Simulation summary

Within r2SCAN+rVV10, a surface C atom (bonded to 3 Si, and to Hf of the adsorbate; level with the adsorbate-free surface's top heavy atom) beside intact adsorbed HfCl4 on bare 4H-SiC(11-20) (coverage 0.93 per nm²) is found to have a shortest bond length C-Si of 1.84 Å, a longest bond length C-Si of 1.92 Å and a bond length C-Hf (to the adsorbate) of 2.17 Å.